* NaF(100) on Rb2HgO2(001): r2SCAN+rVV10 with HSE06 band edges band offset VBM(NaF) − VBM(Rb2HgO2) -4.15 eV, band offset CBM(NaF) − CBM(Rb2HgO2) 1.29 eV
* tetragonal HfO2(001) on ferroelectric orthorhombic ZrO2(100): r2SCAN+rVV10 with HSE06 band edges band offset VBM(HfO2) − VBM(ZrO2) -0.0971 eV, band offset CBM(HfO2) − CBM(ZrO2) 0.706 eV
* CaPdF6(01-12)/InF3(01-12) interface: r2SCAN+rVV10 closest atomic contact across the interface 2.16 angstrom, potential step due to the interface dipole -1.28 eV
* Zn on CdSe(000-1): r2SCAN with HSE06 band edges (remark: this method failed a lab check: a barrier's change between two contacts on one III–V crystal; this method failed a lab check: a barrier's change between two nitrides or other such compounds on Si or Ge) barrier height ΦBn 0.0487 eV, barrier height ΦBp 1.37 eV